First-principles data

Crystal  Case  Method  Remark  Site energy relative to the O-site mean in charge state +1 [eV]
a-In-Al-Zn-O (In:Al:Zn = 3:1:2) containing an H_i defect  mean over O sites bonded to 3 In + 1 Zn  r²SCAN  a learned potential made the glass; not checked against measurements  -0.03